* α-cristobalite SiO2(101) with a single-silanol density of 4.9 nm⁻², reaction O-B(NMe2)2* + H2O → O-B(NMe2)(OH)* + HNMe2 (co-reactant's ligand exchange; following O-H* + B(NMe2)3 → O-B(NMe2)2* + HNMe2; the grafted B is bonded to one O of the surface), slab area 1.63 nm² per cell: transition-state theory on HSE06-D3(BJ)//r2SCAN+rVV10 (remark: r2SCAN+rVV10 missed its lab check on barriers; a lower path may exist) decadic logarithm of the rate of passage over the barrier (s⁻¹ per empty site) starting from gas at 1 Torr and 100 °C -2.1, decadic logarithm of the rate of passage over the barrier (s⁻¹ per empty site) starting from gas at 1 Torr and 200 °C -1.3, decadic logarithm of the rate of passage over the barrier (s⁻¹ per empty site) starting from gas at 1 Torr and 300 °C -0.8, decadic logarithm of the rate of passage over the barrier (s⁻¹ per empty site) starting from gas at 1 Torr and 400 °C -0.4, log10 of the first-order rate constant in s⁻¹ for barrier crossing from the adsorbed state at 100 °C -0.5, log10 of the first-order rate constant in s⁻¹ for barrier crossing from the adsorbed state at 200 °C 2.2